{"formula": "the fcc Rh(111) / about 15 Å of melt-quenched TaN / fcc Rh(111) junction", "case": "the lowest in energy of 3 small samples, listed from the bottom up, close-packed rows parallel, the two leads aligned", "xc": "r2SCAN", "remark": "a learned potential made the glass", "mean Bader net charge q of the Ta atoms in the interfacial layer [e]": 1.85, "mean Bader net charge q of the N atoms in the interfacial layer [e]": -1.66}